Within r2SCAN, Zr2CoSi2 (space group C2/m) (+0.8% uniaxial strain along [010]) is found to have a longest distance from Co to its first shell of neighbours of 2.400 Å and a mean transverse strain of -0.241 %.

Within r2SCAN+D3(BJ)-ATM, BaGe3Pd (space group #107) (under uniaxial strain of -1% in the [110] direction) is found to have a volume of 21.4 Å³/atom.

Within r2SCAN, As3HgO6Tl (space group #146) is found to have a volume of 19.6 Å³/atom.

Al6HfOs3Ti2 (space group #44) was studied in PET-OMat-S (machine-learned potential), where its volume equals 15.1 Å³/atom.

Within WC, rutile O2Sn (space group #136) (under biaxial strain of +3.6% in the (110) plane, other dimensions fixed) is found to have a calculated band gap of 0.19 eV. Measurements on O2Sn (P42/mnm) find a band gap of 3.6 eV (n-type).

KLiCu2Br4 (space group I222) was studied in PBEsol, where its volume equals 26.4 Å³/atom.

Within PBEsol, CuLaS3Sn (space group #11) (lattice fixed to that of YCuSnS3) is found to have a calculated band gap of 1.17 eV.

GeO8SiSr4 (space group #22) ([100]–[001] shear strain: +0.75%) was studied in B3LYP, where its calculated band gap equals 5.54 eV.